Crystal; Symmetry; System; Theory; Remark; Result
Ba4 Sb4 Ti1; P4_2/nmc; chromium substitutional on titanium; r2SCAN+rVV10 with HSE06 band edges; further charges may be stable; emission width at 300 K (hole capture at charge -1) 0.24 eV
A15 Cr3Ir(100) surface; -; top layer half a plane of Cr, then Cr2Ir; r2SCAN meta-GGA; -; work function 4.31 eV
K2Zr(BO3)2; R-3m; K vacancy; r2SCAN with HSE06 band edges; further charges may be stable; "transition level above valence band (0/-1) 0.89 eV; transition level below conduction band (0/-1) 4.41 eV"
F6 Rh1 Zn1(01-12) surface; R-3; top layer F, then 2 F, from the bulk band edges; r2SCAN meta-GGA; -; ionization energy 8.36 eV